{"formula": "amorphous HfO2 with 6.7 OH/nm²", "case": "inhibitor layer of (dimethylamino)dimethyl(3,3,3-trifluoropropyl)silane (bound by SiMe2(C2H4CF3)(NMe2) + H* → SiC5H10F3* + C2H7N), 1.19 nm² surface unit cell", "xc": "optB88-vdW//r2SCAN+rVV10", "remark": "r2SCAN+rVV10 missed its lab check on layers' densities and losses; one patch of a glass that a learned potential made", "reaction energy per additional molecule on increasing the coverage from 0 to 0.8 nm⁻² [eV]": -1.39}
{"formula": "clean (100) surface of TiN", "case": "reaction C2H5* + H2 → C2H6 + H* at a full inhibitor layer of iodoethane (bound by EtI → C2H5* + I*; 1.7 per nm²), 1.78 nm² surface unit cell", "xc": "optB88-vdW//r2SCAN+rVV10", "remark": "r2SCAN+rVV10 missed its lab check on layers' densities and losses", "activation barrier relative to the adsorbed state [eV]": 0.74, "apparent barrier (transition state vs. separated reactants) [eV]": 0.50, "E(adsorbed products) − E(separated reactants) [eV]": -0.52, "reaction energy including product desorption, relative to the separated reactants [eV]": 0.03, "by-product desorption energy [eV]": 0.54}